DFT results

Formula & Symmetry & System & Functional & Remark & Result \\
\hline
lanthanum nickel carbide (LaNiC2) & Amm2 & axes labelled in order of increasing length, a to c & r2SCAN + Boltzmann transport with electron-phonon scattering & this method missed its lab check; the phonons aren't converged & electron-phonon resistivity at 295 K along [100] 71.3 μΩ·cm; phonon-limited electrical resistivity along b at 295 K 93.3 μΩ·cm; phonon-limited electrical resistivity along c at 295 K 118 μΩ·cm; 295 K lattice-scattering resistivity ρ_ph (harmonic mean over the three principal axes) 90.3 μΩ·cm; EMFP at 295 K (ρλ product / phonon-limited resistivity) 1.90 nm \\
rock-salt TiC & Fm-3m & - & RPBE + Boltzmann transport with electron-phonon scattering & the same calculation in r2SCAN missed its lab check & intrinsic (phonon-limited) resistivity ρ at 295 K 13.7 μΩ·cm; EMFP at 295 K (ρλ product / phonon-limited resistivity) 17.1 nm \\
GaPdLi2 & F-43m & - & RPBE + Boltzmann transport with electron-phonon scattering & the same calculation in r2SCAN missed its lab check & intrinsic (phonon-limited) resistivity ρ at 295 K 9.72 μΩ·cm; EMFP at 295 K (ρλ product / phonon-limited resistivity) 8.92 nm \\
LaCu2 & P6/mmm & - & PBEsol + Boltzmann transport with electron-phonon scattering & the same calculation in r2SCAN missed its lab check & electron-phonon resistivity at 295 K along [100] 15.0 μΩ·cm; phonon-limited electrical resistivity along c at 295 K 26.1 μΩ·cm; 295 K lattice-scattering resistivity ρ_ph (harmonic mean over the three principal axes) 17.5 μΩ·cm; EMFP at 295 K (ρλ product / phonon-limited resistivity) 6.25 nm \\
Ti3SiC2 & P63/mmc & - & r2SCAN + Boltzmann transport & this method missed its lab check & electron-phonon resistivity at 295 K along [100] 17.5 μΩ·cm; phonon-limited electrical resistivity along c at 295 K 23.1 μΩ·cm; direction-averaged phonon-limited resistivity at 295 K 19.0 μΩ·cm \\
half-Heusler MgNiSb & F-43m & - & RPBE + Boltzmann transport & the same calculation in r2SCAN missed its lab check & intrinsic (phonon-limited) resistivity ρ at 295 K 9.83 μΩ·cm; intrinsic (phonon-limited) resistivity ρ at 373 K 12.7 μΩ·cm; intrinsic (phonon-limited) resistivity ρ at 673 K 23.2 μΩ·cm \\
NaTl-type GaLi & - & - & r2SCAN + Boltzmann transport with electron-phonon scattering & this method missed its lab check & intrinsic (phonon-limited) resistivity ρ at 295 K 37.7 μΩ·cm; EMFP at 295 K (ρλ product / phonon-limited resistivity) 20.8 nm \\
cubic Laves phase Mo2Zr & - & - & r2SCAN + SOC + Boltzmann transport & the same calculation in r2SCAN missed its lab check & intrinsic (phonon-limited) resistivity ρ at 295 K 12.9 μΩ·cm; intrinsic (phonon-limited) resistivity ρ at 373 K 16.7 μΩ·cm; intrinsic (phonon-limited) resistivity ρ at 673 K 31.2 μΩ·cm \\
Al3Ru2 & I4/mmm & - & r2SCAN + Boltzmann transport with electron-phonon scattering & this method missed its lab check & electron-phonon resistivity at 295 K along [100] 6.26 μΩ·cm; phonon-limited electrical resistivity along c at 295 K 21.0 μΩ·cm; 295 K lattice-scattering resistivity ρ_ph (harmonic mean over the three principal axes) 8.17 μΩ·cm; EMFP at 295 K (ρλ product / phonon-limited resistivity) 19.7 nm \\
AuCu3-type Pt3Lu & - & - & PBEsol + Boltzmann transport with electron-phonon scattering & the same calculation in r2SCAN missed its lab check & intrinsic (phonon-limited) resistivity ρ at 295 K 13.8 μΩ·cm; EMFP at 295 K (ρλ product / phonon-limited resistivity) 7.50 nm \\
hexagonal rhodium monoboride & - & - & RPBE + Boltzmann transport & the same calculation in r2SCAN missed its lab check & electron-phonon resistivity at 295 K along [100] 9.53 μΩ·cm; phonon-limited electrical resistivity along c at 295 K 6.37 μΩ·cm; direction-averaged phonon-limited resistivity at 295 K 8.18 μΩ·cm \\
InAgLi2 & F-43m & - & r2SCAN + Boltzmann transport & this method missed its lab check & intrinsic (phonon-limited) resistivity ρ at 295 K 7.87 μΩ·cm; intrinsic (phonon-limited) resistivity ρ at 373 K 10.1 μΩ·cm; intrinsic (phonon-limited) resistivity ρ at 673 K 18.8 μΩ·cm \\
BaSi & Cmcm & axes c < a < b & RPBE + Boltzmann transport with electron-phonon scattering & the same calculation in r2SCAN missed its lab check & electron-phonon resistivity at 295 K along [100] 114 μΩ·cm; phonon-limited electrical resistivity along b at 295 K 190 μΩ·cm; phonon-limited electrical resistivity along c at 295 K 33.6 μΩ·cm; 295 K lattice-scattering resistivity ρ_ph (harmonic mean over the three principal axes) 68.5 μΩ·cm; EMFP at 295 K (ρλ product / phonon-limited resistivity) 8.03 nm \\
δ-Ni3Sb & - & with lattice parameters ordered a < b & r2SCAN + SOC + Boltzmann transport & the same calculation in r2SCAN missed its lab check & electron-phonon resistivity at 295 K along [100] 9.08 μΩ·cm; phonon-limited electrical resistivity along b at 295 K 15.7 μΩ·cm; phonon-limited electrical resistivity along c at 295 K 11.9 μΩ·cm; direction-averaged phonon-limited resistivity at 295 K 11.6 μΩ·cm \\
Au2HfAl & Fm-3m & - & RPBE + Boltzmann transport with electron-phonon scattering & the same calculation in r2SCAN missed its lab check; the lattice has imaginary phonons at 295 K in one or more functionals & intrinsic (phonon-limited) resistivity ρ at 295 K 31.1 μΩ·cm; EMFP at 295 K (ρλ product / phonon-limited resistivity) 4.44 nm \\
GaAu & Pnma & lattice constants ordered as b < a < c & r2SCAN + Boltzmann transport with electron-phonon scattering & this method missed its lab check & electron-phonon resistivity at 295 K along [100] 10.5 μΩ·cm; phonon-limited electrical resistivity along b at 295 K 15.2 μΩ·cm; phonon-limited electrical resistivity along c at 295 K 20.4 μΩ·cm; 295 K lattice-scattering resistivity ρ_ph (harmonic mean over the three principal axes) 14.3 μΩ·cm; EMFP at 295 K (ρλ product / phonon-limited resistivity) 9.33 nm \\